Calculated properties

Compound	Space group	System	Theory	Remark	Result
cubic AlP	F-43m	90° Shockley partials, Burgers vector 1/6⟨112⟩, line along ⟨110⟩, glide plane (111), core structure: glide set, with the single-period reconstruction, dipole array with cores 19 Å apart	r2SCAN meta-GGA	not checked against measurements	coefficient of ln(R/r_c) in the elastic energy per unit length 0.174 eV/Å; mean dislocation formation volume per unit length for the Al and P cores -0.5 Å³/Å
bare Ge(100), with buckled dimers (p(2×2))	-	Cl atom (bonded to Ge of the surface) of reacted SiCl4 (split into Cl3Si (on Ge) and Cl (on Ge)), coverage 0.78 per nm²	r2SCAN on r2SCAN+rVV10 geometries	other products may be lower	atoms-in-molecules (AIM) charge on Cl in the ground state -0.56 e; Bader charge of Cl with the core hole (hole charge included) 0.07 e; core-hole-induced increase in the adsorbate's Bader electron count (overestimates CT) 0.29
hydrogenated amorphous Si network (H12Si108) in which 10% of the atoms are H	-	one Ar atom, at one cell's bottleneck, in a ring of 12 Si atoms, centred 2.18 Å from the nearest atom of the undisturbed glass, closest contact Ar to Si 2.61 Å, at the transition state	r2SCAN+rVV10	a learned potential made the glass	net Bader charge of the argon atom -0.17 e; greatest distance moved by any atom of the glass 0.62 Å; strain energy of the glass network 1.51 eV
α-quartz SiO2	P3221	B on Si's site next to N on O's site, charge +1, spin 1/2, about C1 symmetry, nucleus: O with 1 B at 1.32 Å and 1 Si at 1.65 Å, 2.4 Å from the atom with the most spin	r2SCAN on HSE06 geometries	in a test radical the isotropic part was over 25% off the all-electron value	isotropic ¹⁷O hyperfine constant A_iso -9.84 MHz; axial component of the ¹⁷O hyperfine tensor, (A∥ − A_iso)/2 -2.27 MHz
reaction AuCl(PF3)(g) + e⁻ → AuCl(g) + PF3⁺(g) + 2e⁻	-	-	B2GP-PLYP-D3(BJ)//ωB97X-D3(BJ)	not checked against measurements	thermochemical threshold at 0 K 13.72 eV
wurtzite AlN alloyed with In at 8.33% of cation sites, where In-containing and In-free basal cation planes alternate	-	stress-free, Al44In4N48 cell	HSE06 hybrid DFT	this method missed its lab check	computed band gap (counting any defect levels) 4.75 eV
fluorinated monoclinic HfO2(-111), with 18.3 F per nm²	-	O atom (bonded to C, and to Hf of the surface; accepting an H bond from O) of intact adsorbed hexafluoroacetylacetone (enol), coverage 0.76 per nm²	HSE06 ΔSCF on r2SCAN+rVV10 geometries	its lab check passed, but had no case like this; the surface is metastable, as it has a lower form; a bond of the surface opens	O 1s BE (vs. E_vac of the adsorbate-free surface, one-point calibration to experiment) 539.11 eV; O 1s BE shift from the substrate signal 1.17 eV
hydroxylated α-Al2O3(0001) with 15.3 bridging OH/nm²	-	reaction O-H* + Mo(NtBu)2(NMe2)2 → O-Mo(NtBu)2(NMe2)* + HNMe2 (first ligand exchange), 1.37 nm² cell	rev-vdW-DF2//r2SCAN+rVV10	not checked against measurements; includes a rearrangement after desorption; other bonds change too	energy required to desorb the gaseous product -0.76 eV
single Si atom adsorbed on the pristine β-Si3N4(0001) surface	-	-	HSE06//r2SCAN+rVV10	the same calculation in r2SCAN+rVV10 missed its lab check on barriers; the adatom is metastable, as it's lower once it enters or rearranges the surface; it may sink or react before it hops; the surface is metastable, as it has a lower form	E_d (hopping, easiest direction) 1.340 eV
single Ru adatom on a single pseudomorphic layer of Mo on W(110)	-	-	r2SCAN+rVV10	the added element's arrangement is assumed	minimum adatom–Mo distance in the ground-state adsorption geometry 2.37 Å; vertical adatom height in the most favourable adsorption site, referenced to the clean surface's outermost atom 1.79 Å; Bader charge in the most favourable adsorption site -0.63 e; abs(μ_spin) on the adatom (Hirshfeld, lowest site) 0.00 μ_B
CH2CHI/Ir(111) adsorption system	-	-	r2SCAN+rVV10//rev-vdW-DF2	the same calculation in rev-vdW-DF2 missed its lab check; some starts fell apart, so it may be short-lived	adsorption energy (negative values indicate binding) -2.24 eV; ΔE_form with CH4, HI and H2 gases as the energy reference 0.96 eV
CFO* → CF* + O* on Rh(211)	-	-	optB88-vdW//rev-vdW-DF2	not checked against measurements	reaction energy relative to isolated adsorbed species, without coadsorbate interactions -0.04 eV
cubic BAs	F-43m	Cl replacing As (ClAs), neutral, 2 unpaired electrons	HSE06 (partly with r2SCAN force constants) + T-matrix and Boltzmann transport	the same calculation in r2SCAN missed its lab check; leaves out scattering by the defect's spin or reorientation; from a small supercell, whose images affect the defect strongly	defect concentration n_d that lowers κ_L by 10% at room temperature 4.4e+17 cm⁻³; defect concentration n_d that lowers κ_L by 50% at room temperature 4.5e+18 cm⁻³
Si(110) surface with each topmost Si atom capped by one hydrogen atom	-	reaction Si-H* + SiHCl3 → Si-Cl* + SiH2Cl2, 1.25 nm² cell	r2SCAN+rVV10	-	d_TS(Si–Cl) of the bond formed in the reaction 2.61 Å; d_TS(Si–H) of the bond formed in the reaction 1.67 Å; Si–H separation at the saddle point for the bond that breaks 1.69 Å; Si–Cl separation at the saddle point for the bond that breaks 2.20 Å; lower bound on ν_imag of the transition state 177 cm-1; zero-point correction to the TS energy referenced to the separated reactants 0.01 eV
polar Pca2₁ Hf0.5Zr0.5O2 containing Y on 6.25% of cation sites together with compensating O-site vacancies on 1.56% of O sites	-	clamped to the polar phase's (111) plane at +2% biaxial strain, in its own lowest orientation, one quasi-random Hf15Zr15Y2O63 cell	DFT (PBEsol)	not checked against measurements	relative energy with respect to the ferroelectric Pca2_1 film 0.0 meV per formula unit
amorphous InGaZnO4	-	Zn atom (bonded to 4 O; to 5 O without the defect; 2.85 Å from the defect) at interstitial H (charge -1; as a hydroxyl; nearest metals In at 2.4 Å, Zn at 2.5 Å, Ga at 2.6 Å, Zn at 2.9 Å and In at 3.0 Å)	LAK on r2SCAN geometries	such values missed their lab check; a learned potential made the glass; the structure isn't a minimum in HSE06; it may ionize in a larger cell; metals trap two of the electrons, and in HSE06 such forms are almost never as stable as charge +1	⁶⁷Zn quadrupole coupling constant (C_Q) 20.6 MHz